Within LDA (VWN)+SOC, tetragonal AgPdZn2 (P4/mmm) (remark: doubtful) is found to have a mean Fermi velocity of 9.426 10⁵ m/s.
Within PBEsol, orthorhombic LuCoC2 (Amm2) (shear strain of +2.25% between the [001] and [010] directions) (remark: doubtful) is found to have a mean Fermi velocity of 2.514 10⁵ m/s.
Within PBEsol, HfAs (R3m) (remark: doubtful) is found to have a mean Fermi velocity of 3.634 10⁵ m/s.
Within r²SCAN, B19 VPt (Pmma) is found to have a mean Fermi velocity of 3.356 10⁵ m/s.
Within LDA, CuAg2Sn (I4/mmm) (remark: doubtful) is found to have a mean Fermi velocity of 10.27 10⁵ m/s.
Within HISS+SOC, cubic Pt3Cd (Pm-3m) (remark: doubtful) is found to have a mean Fermi velocity of 4.777 10⁵ m/s.
MoNi2Ga (P4/mmm) (on the lattice of MoNi2Al) was studied in BLYP (remark: doubtful), where its mean Fermi velocity equals 3.254 10⁵ m/s.
Within r2SCAN+D3(BJ), InBi (P4/nmm) (remark: doubtful) is found to have a mean Fermi velocity of 7.032 10⁵ m/s.
Within optB86b-vdW, rhombohedral Sn2AsS (R-3m) (remark: doubtful) is found to have a mean Fermi velocity of 6.731 10⁵ m/s.
Within optB86b-vdW, CaYGaSi (Amm2) (remark: doubtful) is found to have a mean Fermi velocity of 2.778 10⁵ m/s.
monoclinic Cd2Zn (C2/m) was studied in PBEsol (remark: doubtful), where its mean Fermi velocity equals 13.06 10⁵ m/s.
Within HSE06, SrMgIrGa (R3m) (remark: doubtful) is found to have a mean Fermi velocity of 5.044 10⁵ m/s.